First-principles data

Q: What does r²SCAN+D3(BJ)-ATM give for nitrogen on the oxygen site in Ag$_{2}$AsF$_{5}$O (space group Imm2) (1 of 4 replaced)?
A: The net magnetic moment of the simulation cell (spin only) is 1 μ_B and the maximum atom-resolved spin moment is 0.661 μ_B.